First-principles data

[SevenNet-l3i5 (machine-learned potential)] NaCuO (I4/mmm, #139), -4.5% biaxial strain in (100), no Poisson relaxation: elastic strain energy = 20.99 meV per atom, mean in-plane stress (negative in compression) = -5.480 GPa
[BLYP+D3(BJ)] moschelite (mercurous iodide), +1.5% strain applied along the [100] axis: elastic strain energy = 0.383 meV per atom, applied uniaxial stress (σ > 0 for tension) = 0.265 GPa
[PBEsol] zinc-blende GaSb (F-43m), +1.5% biaxial strain in the (110) plane, other dimensions held: elastic strain energy = 4.786 meV per atom, mean in-plane stress (negative in compression) = 1.691 GPa
[SevenNet-0 (machine-learned potential)] Pb4SnSe5 (I4/mmm, #139), +1.6% biaxial strain parallel to (001): elastic strain energy = 4.762 meV per atom, mean in-plane stress (negative in compression) = 1.530 GPa
[Stillinger-Weber (force field)] ordered Hg0.25Zn0.75Se0.5Te0.5 (P3m1, #156), +3% biaxial strain parallel to (0001): elastic strain energy = 14.62 meV per atom, mean in-plane stress (negative in compression) = 2.788 GPa
[bond-order (force field)] ordered Cd0.5Zn0.5Te (P3m1, #156), +0.8% strain applied along the [1-100] axis: elastic strain energy = 0.365 meV per atom, applied uniaxial stress (σ > 0 for tension) = 0.445 GPa
[PBE+D3(BJ)] InGaO3 (R-3, #148), +2% biaxial strain parallel to (0001): elastic strain energy = 9.983 meV per atom, mean in-plane stress (negative in compression) = 6.790 GPa
[PET-MAD-S 1.6 (machine-learned potential)] Rb2Pd3Se4 (Fddd, #70), +1% strain applied along the [010] axis: elastic strain energy = 0.205 meV per atom, applied uniaxial stress (σ > 0 for tension) = 0.234 GPa
[PET-OMAD-S (machine-learned potential)] HfZrTiGeO8 (I-4), +1% biaxial strain in the (001) plane: elastic strain energy = 2.985 meV per atom, mean in-plane stress (negative in compression) = 4.544 GPa
[MACE-MPA-0 (machine-learned potential)] CdSiSeTe2, 2D sheet, -1% in-plane uniaxial strain perpendicular to the shortest lattice vector: elastic strain energy = -1.080 meV per atom, uniaxial stress (tension positive) = -0.540 N/m
[GFN1-xTB (tight binding)] Ga2AlAs3 (Imm2, #44), +1.6% biaxial strain parallel to (001): elastic strain energy = 2.892 meV per atom, mean in-plane stress (negative in compression) = 1.185 GPa
[LDA] tetragonal hafnium oxide, +3% axial strain along [001] at fixed cross-section: elastic strain energy = 10.09 meV per atom, applied uniaxial stress (σ > 0 for tension) = 9.646 GPa
[PET-OMAD-S (machine-learned potential)] ordered Ge0.1Si0.9 (R3m, #160), -1.6% strain applied along the [0001] axis: elastic strain energy = 2.375 meV per atom, applied uniaxial stress (σ > 0 for tension) = -2.346 GPa
[rev-vdW-DF2] orthorhombic antimony selenide, -0.75% biaxial strain parallel to (100): elastic strain energy = 0.764 meV per atom, mean in-plane stress (negative in compression) = -0.566 GPa
[PET-OMat-S (machine-learned potential)] Ti2TaNb3N6 (Cm), +2.4% biaxial strain in the (100) plane: elastic strain energy = 18.82 meV per atom, mean in-plane stress (negative in compression) = 10.46 GPa
[MEAM (force field)] C36 TiCo2 (P6_3/mmc, #194), +1% strain applied along the [0001] axis: elastic strain energy = 0.889 meV per atom, applied uniaxial stress (σ > 0 for tension) = 2.353 GPa
[SevenNet-l3i5 (machine-learned potential)] Ca2SnTeO6 (C2/m, #12), +0.5% biaxial strain parallel to (001): elastic strain energy = 0.404 meV per atom, mean in-plane stress (negative in compression) = 0.940 GPa
[CHGNet 0.3.0 (machine-learned potential)] LaNi4Cu (P-6m2, #187), +0.5% strain applied along the [0001] axis: elastic strain energy = 0.149 meV per atom, applied uniaxial stress (σ > 0 for tension) = 0.644 GPa
[revPBE+D3(BJ)-ATM] h-scandium nitride, -1% strain applied along the [0001] axis: elastic strain energy = 1.436 meV per atom, applied uniaxial stress (σ > 0 for tension) = -3.561 GPa
[MACE-MPA-0+D3(BJ) (machine-learned potential)] cubic CsO4Cl, -0.5% strain applied along the [110] axis: elastic strain energy = 0.018 meV per atom, applied uniaxial stress (σ > 0 for tension) = -0.053 GPa
[PBE] CuGaSiO4 (Cc, #9), +3% biaxial strain in (001), no Poisson relaxation: elastic strain energy = 12.39 meV per atom, mean in-plane stress (negative in compression) = 5.203 GPa
[GFN1-xTB (tight binding)] ordered In0.5Ga0.5N (P3m1, #156), +1% axial strain along [0001] at fixed cross-section: elastic strain energy = 0.801 meV per atom, applied uniaxial stress (σ > 0 for tension) = 1.699 GPa
[PBE+D3(BJ)] NaMgAs (P4/nmm, #129), -2.4% biaxial strain parallel to (001): elastic strain energy = 6.772 meV per atom, mean in-plane stress (negative in compression) = -2.175 GPa
[MACE-MPA-0 (machine-learned potential)] rutile tin dioxide, +2% biaxial strain parallel to (001): elastic strain energy = 7.901 meV per atom, mean in-plane stress (negative in compression) = 4.909 GPa
[LDA] cubic K2SiF6 (Fm-3m), +3% uniaxial strain along [111]: elastic strain energy = 1.045 meV per atom, applied uniaxial stress (σ > 0 for tension) = 1.113 GPa
[PBEsol] ZrCoBi (F-43m), -0.75% uniaxial strain along [110]: elastic strain energy = 0.565 meV per atom, applied uniaxial stress (σ > 0 for tension) = -1.230 GPa
[vdW-DF] B4 magnesium oxide, +3% biaxial strain in (11-20), no Poisson relaxation: elastic strain energy = 15.98 meV per atom, mean in-plane stress (negative in compression) = 6.463 GPa
[MACE-MPA-0 (machine-learned potential)] PdAuSn8 (C222, #21), +1.5% biaxial strain parallel to (001): elastic strain energy = 2.679 meV per atom, mean in-plane stress (negative in compression) = 1.101 GPa
[MEAM (force field)] CoPd (Pm), +2.25% shear strain between [001] and [010]: elastic strain energy = 1.586 meV per atom, shear stress = 1.716 GPa
[LDA] HfSn3S8, 2D sheet, biaxial strain ε_∥ = -1%: elastic strain energy = 2.266 meV per atom, mean in-plane stress (σ_xx + σ_yy)/2 (negative in compression) = -0.981 N/m
[PBE+D3(BJ)] Sb2STe2 (P3m1, #156), -1.2% biaxial strain parallel to (0001): elastic strain energy = 2.186 meV per atom, mean in-plane stress (negative in compression) = -1.039 GPa
[PET-OMat-S+D3(BJ) (machine-learned potential)] ordered Hg0.125Zn0.875Te (Pm, #6), -1.5% biaxial strain parallel to (010): elastic strain energy = 3.582 meV per atom, mean in-plane stress (negative in compression) = -1.310 GPa